Simulation summary

| formula | case | functional | remark | result |
|---|---|---|---|---|
| α-Ga2O3 (R-3c) with Ge/(Ge+Ga) = 6.25% (2.6×10²¹ cm⁻³) | periodic array of neutral dopants, at the undoped r2SCAN lattice, no spin-orbit coupling | LAK on r2SCAN geometries | the same calculation in HSE06 missed its lab check | calculated band-gap change ΔEg for jellium electron doping of the pure host to the same carrier concentration -0.030 eV; optical effective mass m*_opt of the dopant-free host with as many extra electrons and a uniform neutralizing background 0.532 m_0; unscreened ħω_p (undoped host, same electron count, jellium background) 2.59 eV |
| P-4m2 InAlP2 with 6.8×10²⁰ Zn atoms/cm³ occupying 6.25% of the In positions | ordered alloy, periodic array of neutral dopants, at the undoped r2SCAN lattice, no spin-orbit coupling | HSE06 on r2SCAN geometries | this method missed its lab check | calculated band gap change of the undoped host at the same hole concentration in a jellium background -0.005 eV; conductivity effective mass of the undoped host with an equal hole concentration in jellium 0.621 m_0; bare plasma energy of the undoped host with the same number of holes in jellium 1.23 eV |
| GaAlAs2 (P-4m2) with Si on 3.12% of the Al sites (3.4×10²⁰ cm⁻³) | ordered alloy, periodic array of neutral dopants, at the undoped r2SCAN lattice, no spin-orbit coupling | LAK on r2SCAN geometries | the same calculation in HSE06 missed its lab check | calculated band-gap change ΔEg for jellium electron doping of the pure host to the same carrier concentration -0.002 eV |
| F-43m InSb host with silicon incorporated at 3.12% of the antimony lattice positions (4.5×10²⁰ cm⁻³) | periodic array of neutral dopants, at the undoped r2SCAN+rVV10 lattice, no spin-orbit coupling | LAK on r2SCAN geometries | the same calculation in HSE06 missed its lab check | calculated band gap change of the undoped host at the same hole concentration in a jellium background -0.002 eV; blue shift of the absorption edge of the undoped host at the same hole concentration in jellium 0.397 eV; conductivity effective mass of the undoped host with an equal hole concentration in jellium 0.381 m_0; bare plasma energy of the undoped host with the same number of holes in jellium 1.28 eV |
| diamond-structure Si (Fd-3m) in which Be replaces 1.56% of the atoms (N_Be = 7.7×10²⁰ cm⁻³) | periodic array of neutral dopants, at the undoped r2SCAN lattice, no spin-orbit coupling | r²SCAN | the same calculation in HSE06 missed its lab check | calculated band gap change of the undoped host at the same hole concentration in a jellium background 0.032 eV; conductivity effective mass of the undoped host with an equal hole concentration in jellium 0.395 m_0; bare plasma energy of the undoped host with the same number of holes in jellium 2.32 eV |
| Ge-substituted BP (F-43m, B-site dopant fraction 6.25%, dopant concentration 2.7×10²¹ cm⁻³) | periodic array of neutral dopants, at the undoped r2SCAN lattice, no spin-orbit coupling | TASK on r2SCAN geometries | the same calculation in HSE06 missed its lab check | calculated band-gap change ΔEg for jellium electron doping of the pure host to the same carrier concentration -0.038 eV; optical effective mass m*_opt of the dopant-free host with as many extra electrons and a uniform neutralizing background 0.416 m_0; unscreened ħω_p (undoped host, same electron count, jellium background) 2.98 eV |
| InAlP2 (P-4m2) with Si on 6.25% of the P sites (1.4×10²¹ cm⁻³) | ordered alloy, periodic array of neutral dopants, at the undoped r2SCAN lattice, no spin-orbit coupling | TASK on r2SCAN geometries | the same calculation in HSE06 missed its lab check; the band edge that is followed isn't the host's outermost in this method | calculated band gap change of the undoped host at the same hole concentration in a jellium background 0.064 eV |
| Pmc2₁ MgZnO2 with an Mo-for-Zn substitution level of 3.12% (6.6×10²⁰ cm⁻³) | ordered alloy, periodic array of neutral dopants, at the undoped r2SCAN lattice, site symmetry 1, no spin-orbit coupling | r²SCAN | the same calculation in HSE06 missed its lab check; another form is close in energy, and other methods may prefer it | calculated band-gap change ΔEg for jellium electron doping of the pure host to the same carrier concentration -0.014 eV; optical bandgap increase of the undoped host with as many excess electrons in a homogeneous neutralizing background 0.747 eV; optical effective mass m*_opt of the dopant-free host with as many extra electrons and a uniform neutralizing background 0.438 m_0; unscreened ħω_p (undoped host, same electron count, jellium background) 1.44 eV |
| F-43m CdTe host with bromine incorporated at 3.12% of the tellurium lattice positions (4.5×10²⁰ cm⁻³) | periodic array of neutral dopants, at the undoped r2SCAN+rVV10 lattice, no spin-orbit coupling | TASK on r2SCAN geometries | the same calculation in HSE06 missed its lab check | calculated band-gap change ΔEg for jellium electron doping of the pure host to the same carrier concentration -0.032 eV |
| C-substituted BP (F-43m, P-site dopant fraction 3.12%, dopant concentration 1.3×10²¹ cm⁻³) | periodic array of neutral dopants, at the undoped r2SCAN lattice, no spin-orbit coupling | LAK on r2SCAN geometries | the same calculation in HSE06 missed its lab check | calculated band gap change of the undoped host at the same hole concentration in a jellium background 0.021 eV; conductivity effective mass of the undoped host with an equal hole concentration in jellium 0.420 m_0; bare plasma energy of the undoped host with the same number of holes in jellium 2.10 eV |
| InSb (F-43m) with Ca on 3.12% of the In sites (4.5×10²⁰ cm⁻³) | periodic array of neutral dopants, at the undoped r2SCAN+rVV10 lattice, no spin-orbit coupling | LAK on r2SCAN geometries | the same calculation in HSE06 missed its lab check | calculated band gap change of the undoped host at the same hole concentration in a jellium background -0.002 eV; blue shift of the absorption edge of the undoped host at the same hole concentration in jellium 0.397 eV; conductivity effective mass of the undoped host with an equal hole concentration in jellium 0.381 m_0; bare plasma energy of the undoped host with the same number of holes in jellium 1.28 eV |
| V-doped ZnO (P63mc, 1.39% of Zn sites substituted, 5.9×10²⁰ cm⁻³) | periodic array of neutral dopants, at the undoped r2SCAN lattice, no spin-orbit coupling | LAK on r2SCAN geometries | the same calculation in HSE06 missed its lab check | calculated band-gap change ΔEg for jellium electron doping of the pure host to the same carrier concentration -0.004 eV; optical bandgap increase of the undoped host with as many excess electrons in a homogeneous neutralizing background 0.920 eV; optical effective mass m*_opt of the dopant-free host with as many extra electrons and a uniform neutralizing background 0.398 m_0; unscreened ħω_p (undoped host, same electron count, jellium background) 1.43 eV |
| Na-substituted ZnTe (F-43m, Zn-site dopant fraction 6.25%, dopant concentration 1.1×10²¹ cm⁻³) | periodic array of neutral dopants, at the undoped r2SCAN+rVV10 lattice, no spin-orbit coupling | TASK on r2SCAN geometries | the same calculation in HSE06 missed its lab check | calculated band gap change of the undoped host at the same hole concentration in a jellium background 0.024 eV; blue shift of the absorption edge of the undoped host at the same hole concentration in jellium 0.474 eV; conductivity effective mass of the undoped host with an equal hole concentration in jellium 0.542 m_0; bare plasma energy of the undoped host with the same number of holes in jellium 1.68 eV |
| InSb (F-43m) with C on 1.56% of the Sb sites (2.3×10²⁰ cm⁻³) | periodic array of neutral dopants, at the undoped r2SCAN+rVV10 lattice, no spin-orbit coupling | LAK on r2SCAN geometries | the same calculation in HSE06 missed its lab check | calculated band gap change of the undoped host at the same hole concentration in a jellium background -0.001 eV; blue shift of the absorption edge of the undoped host at the same hole concentration in jellium 0.268 eV; conductivity effective mass of the undoped host with an equal hole concentration in jellium 0.371 m_0; bare plasma energy of the undoped host with the same number of holes in jellium 0.915 eV |
| HfS2 (P-3m1) with 1.04% Cl substitution for S (3.1×10²⁰ cm⁻³) | bulk layered crystal, periodic array of neutral dopants, at the undoped r2SCAN+rVV10 lattice, no spin-orbit coupling | LAK on r2SCAN+rVV10 geometries | the same calculation in HSE06 missed its lab check | calculated band-gap change ΔEg for jellium electron doping of the pure host to the same carrier concentration 0.006 eV; optical effective mass m*_opt of the dopant-free host with as many extra electrons and a uniform neutralizing background 0.700 m_0; unscreened ħω_p (undoped host, same electron count, jellium background) 0.782 eV |
| Zn2SnO4 (P4122) with Sb on 12.5% of the Sn sites (1.5×10²¹ cm⁻³) | periodic array of neutral dopants, at the undoped r2SCAN lattice, no spin-orbit coupling | TASK on r2SCAN geometries | the same calculation in HSE06 missed its lab check | calculated band-gap change ΔEg for jellium electron doping of the pure host to the same carrier concentration -0.055 eV; optical bandgap increase of the undoped host with as many excess electrons in a homogeneous neutralizing background 1.244 eV; optical effective mass m*_opt of the dopant-free host with as many extra electrons and a uniform neutralizing background 0.481 m_0; unscreened ħω_p (undoped host, same electron count, jellium background) 2.10 eV |